Simulation summary

Within r2SCAN, Fe3NiB2 (Cmcm) (+2% biaxial strain in the (001) plane) is found to have an electronic density of states near the Fermi level (within about 0.4 eV) of 0.490 states/eV per atom, a spin polarization near the Fermi level of -42.77 %, a maximum spin magnetic moment on a single atom of 2.583 μB, an energy relative to the unstrained structure of 8.609 meV atom⁻¹ and a half-trace of the in-plane stress tensor (compression negative) of 7.403 GPa. Within PBE, SnGeSb4Te8 (C2/m) (-2.4% biaxial strain in the (100) plane) is found to have an electronic density of states near the Fermi level (within about 0.4 eV) of 0.438 states/eV per atom, an energy relative to the unstrained structure of 6.776 meV atom⁻¹ and a half-trace of the in-plane stress tensor (compression negative) of -1.403 GPa.